nitrided SiO2 on Si(110), Si atom (bonded to 4 Si at 2.36 Å; 8.6 Å into the Si from the interface) in a stack by HSE06 (remark: one small model of the interface) -> ground-state intrinsic atomic orbital (IAO) charge on the silicon atom 0.00 e